{"formula": "Zr3TiC2Ga2", "sg": "P3m1", "xc": "r2SCAN", "B0 [GPa]": 137}